1. the third transition state in the aqueous cleavage of the B-O bond of B(OH)2-OSi(OH)3 (a cluster model of borosilicate glass) by water, 4 further explicit waters, in pure water, associative path; at this point: B-O breaks and 2 H transfers: ωB97M-V/SMD//B3LYP-D4 B-O Wiberg bond order (bond to the leaving group) 0.55, intrinsic atomic orbital charge on the central B 0.90 e, intrinsic atomic orbital charge on the leaving O -0.85 e
2. ordered Ga0.25Al0.75P in P-43m, Ru replacing Ga, ordered alloy: HSE (remark: less sure for a partly filled d or f shell) transition level above valence band (+1/0) 1.01 eV, transition level below conduction band (+1/0) 1.29 eV, transition level above valence band (0/-1) 1.71 eV, transition level below conduction band (0/-1) 0.60 eV
3. EtSH adsorbed on amorphous Ta2O5 with 4.7 OH per nm², non-dissociative adsorption, θ = 0.79 nm⁻²: ωB97M-V//r2SCAN+rVV10 (remark: not checked against measurements; one small patch, and a learned potential made the glass; the surface is metastable, as it has a lower form) adsorption energy (negative if bound) -0.95 eV
4. Zn-Zr co-doped wurtzite AlN with 8.33% Zn and 8.33% Zr on the cation sites, (0001) film, +2% biaxial strain, one Al40Zn4Zr4N48 SQS, lowest-barrier unconstrained switching path found, 48 f.u.: HSE06 on r2SCAN+rVV10 geometries theoretical band gap (at the transition state) 3.34 eV
5. gaseous RhOI2, name: diiodooxorhodium: G0W0@ωB97X-D3(BJ)//ωB97X-D3(BJ) (remark: not checked against measurements) binding energy of occupied level 1 (counted from the highest, with levels of like energy grouped) 9.3 eV, binding energy of occupied level 2 (counted from the highest, with levels of like energy grouped) 9.5 eV, binding energy of occupied level 3 (counted from the highest, with levels of like energy grouped) 9.7 eV, binding energy of occupied level 4 (counted from the highest, with levels of like energy grouped) 10.0 eV, binding energy of occupied level 5 (counted from the highest, with levels of like energy grouped) 10.1 eV, binding energy of occupied level 6 (counted from the highest, with levels of like energy grouped) 10.5 eV
6. wurtzite AlN in P63mc, Ca on Al's site next to Hf on Al's site, charge -1, spin 1/2, about C1 symmetry, nucleus: Ca with 4 N at 2.19 to 2.24 Å, part of the defect, 3.11 Å from the atom with the most spin: DD-PBE0 on HSE06 geometries quadrupole coupling eQVzz/h of ⁴³Ca 1.40 MHz, net spin on the atom (in its Voronoi cell) 0.052 electrons
7. amorphous In-Ga-Zn-O (In:Ga:Zn = 2:3:1), O atom (bonded to 1 In and 2 Ga at 1.84 to 2.10 Å) (the lower in coupling of 2 such), defect-free, melt-quenched sample 4: LAK on r2SCAN geometries (remark: such values missed their lab check; a learned potential made the glass; the sign means little, as η is near 1) quadrupole coupling C_Q of ¹⁷O -4.83 MHz
8. Mg at the Σ13 (431)[-111] symmetric tilt grain boundary in fcc Cu, substitutional at the most compressed Cu site, one solute per 0.98 nm²: r²SCAN (remark: this method missed its lab check) segregation energy from a substitutional site in bulk Cu (negative if bound) 0.05 eV
9. α-quartz SiO2, S–Ge defect pair (S_O–Ge_Si), charge +1, spin 1/2, about C1 symmetry, nucleus: Ge with 3 O at 1.70 to 1.72 Å and 1 S at 2.25 Å, part of the defect, 2.25 Å from the atom with the most spin: HSE quadrupole coupling eQVzz/h of ⁷³Ge -43.8 MHz, field-gradient asymmetry η 0.27, net spin on the atom (in its Voronoi cell) -0.003 electrons, net s spin on the atom (in its PAW sphere) -0.003 electrons, net p spin on the atom (in its PAW sphere) -0.009 electrons
10. reaction RuCp2* → Ru(Cp)* + (Cp)* on Ru(0001): rev-vdW-DF2 (remark: this method missed its lab check; the saddle is mainly another motion than the bond's breaking) energy of the transition state relative to the gas-phase reactant 0.08 eV
11. gas-phase protolysis Pt(MeCp)(CH3)Cl2 + HCl → Pt(MeCp)Cl3 + CH4: PW6B95-D3(BJ)//ωB97X-D3(BJ) (remark: the same calculation in ωB97M-V missed its lab check on activation energies) transition-state enthalpy at 298 K (relative to the separated reactants, singlet path, step 1 of 2) 154.0 kJ/mol
12. (0001)-oriented β-Si3N4 covered by NH2 and NH species at respective areal densities of 6.0 and 6.0 per nm², etch step (*N)2ZrF2 + HF(g) → (*N)ZrF3 + *NH (HF breaking the Zr-N back bond; once the site has reacted with 1 HF; Zr in place of the reacting Si atom; the site also has a dative bond to *NH; the site also has a dative bond to *NH2), simulation box with 1.50 nm² in-plane area: rev-vdW-DF2//r2SCAN+rVV10 (remark: r2SCAN+rVV10 missed its lab check on barriers; a higher saddle may lie on the way; the saddle covers only a later part of the step; the saddle may be that of another motion) activation barrier (from the start of the path) 0.36 eV, transition-state energy (relative to the separated reactants) -0.52 eV, overall barrier (largest rise from any state to a later one) 0.36 eV
13. vacuum-separated ZrO2 (101) slab containing 8 cation planes and constructed from the non-centrosymmetric orthorhombic structure (space group Pca2_1), polar axis ∥ c, 1 O_ads (peroxide)/37 Å² on each face: PBEsol on r2SCAN+rVV10 geometries (remark: not checked against measurements) energy of the crystal that it was cut from relative to the bulk monoclinic (P21/c) phase 52.3 meV per cation
14. HfSiO4 in I41/amd, Si–Si defect pair (Si_Hf–Si_Hf), charge +2, spin 1, about C1 symmetry, nucleus: Hf with 8 O at 2.08 to 2.33 Å, 4.01 Å from the atom with the most spin: HSE (remark: the isotropic part lacks core polarization) principal ¹⁷⁷Hf hyperfine value (smallest in size) -7.73 MHz, principal ¹⁷⁷Hf hyperfine value (middle in size) -8.19 MHz, principal ¹⁷⁷Hf hyperfine value (largest in size) -8.70 MHz
15. gaseous SiS2, name: silicon disulfide: binary-encounter-Bethe (BEB) theory on G0W0 levels//ωB97X-D3(BJ) (remark: not checked against measurements) total electron-impact ionization cross section at 12 eV 0.581 Å², total electron-impact ionization cross section at 15 eV 2.48 Å², total electron-impact ionization cross section at 20 eV 5.30 Å², total electron-impact ionization cross section at 30 eV 8.64 Å², total electron-impact ionization cross section at 50 eV 10.7 Å², total electron-impact ionization cross section at 70 eV 10.6 Å²
16. ZnGaInO4 in P2/m, vacancy–Zn defect pair (V_Ga–Zn_Ga), cation-ordered structure, total magnetic moment 2 μB for q = 0 and 1 μB for q = -1: DD-r2SCAN mass-weighted displacement ΔQ between the charge states (0/-1) 5.31 amu^½ Å, largest displacement of an atom between the charge states (0/-1) 0.92 Å
17. rutile (TiO2), Ag replacing Ti, charge 0, spin 1/2, about D2h symmetry: PBEsol on HSE06 geometries (remark: this charge is never the stable one) net spin on all the Ag atoms 0.34 electrons, net spin on all the O atoms 0.53 electrons, net spin on all the Ti atoms 0.13 electrons
18. InAlP2 in P-4m2, Ti on Al's site: HSE (remark: this method missed its lab check) highest stable charge 1 e, lowest stable charge -1 e
19. a Si dangling bond (backed by two N and one O) with added Br near the interface of Si4O5N2 on Si(001), 1.9 Å into the amorphous Si4O5N2 from interface 1: HSE (remark: one site in one model; shallow levels aren't counted; a lower structure may be missing) stable charge across the gap of Si 0.00 e
20. surface reaction CO(ads) → C(ads) + O(ads) on Ir(111) with CO preadsorbed at a coverage of 7.8 nm⁻², slab area 1.03 × 10⁻¹⁴ cm² per cell: rev-vdW-DF2 (remark: the layer rearranges into a higher form than its reference, and a lower one may exist) C-O distance in the transition state (breaking bond) 1.85 Å, magnitude of the transition state's imaginary frequency (rigid slab) 471 cm-1, net Bader charge on the adsorbate in the transition state -0.92 e, zero-point correction to the forward barrier -0.09 eV
21. Al7BN8 in Cm, Li replacing B, chemically ordered alloy, growth conditions giving the lowest formation energy, Δμ(Li) = -0.66 eV, Δμ(B) = -1.72 eV with respect to elemental Li and B: r2SCAN with HSE06 band edges + a polaron self-interaction correction (remark: the host itself is unstable; the chemical potentials are unsure; not converged with the cell's size; not checked against measurements) formation energy with Fermi level at valence band top (charge -1) 2.68 eV
22. aminated monoclinic HfO2(001), with 3.8 bridging NH2 and 3.8 bridging OH per nm², then modified (added HCl: 5.7 per nm²), recoil ejection of Cl from the surface, kick along the outward normal to the Cl atom, which has no covalent bonds to the surface and lies 0.08 Å below the highest atom, 1.06 nm² cell at 0 K, one trajectory after a recoil of 1.248 eV, the departing fragment being the kicked atoms with any ligands that hung on them, less any that have broken away: r2SCAN molecular dynamics (remark: may be off, as the trajectory didn't conserve energy well) rise of the departing fragment (at 20.8 fs) 0.53 Å, rise of the departing fragment (at 41.8 fs) 1.00 Å, rise of the departing fragment (at 70.3 fs) 1.52 Å, rise of the departing fragment (at 104.8 fs) 2.02 Å, rise of the departing fragment (at 136.3 fs) 2.51 Å, rise of the departing fragment (at 179.8 fs) 3.01 Å
23. formation of AlH(GeH2CH3)(CH3) from AlH(CH3)2 and GeH2 via gas-phase insertion: PBE0-D3(BJ)//ωB97X-D3(BJ) reaction enthalpy at 298 K -177.7 kJ/mol
24. zinc-blende GaAs in F-43m, vacancy–O defect pair (V_As–O_As), total spin moment of 1 μB in the +1 charge state and 0 μB in the 0 charge state, with a metastable structure in the +1 charge state: r²SCAN (remark: one charge is never the lowest (negative U); other motions may carry the capture; one vibration describes it poorly; from an extrapolated curve; such barriers missed their lab check, and real ones can be far lower) Marcus capture barrier (electron capture at charge +1) 0.17 eV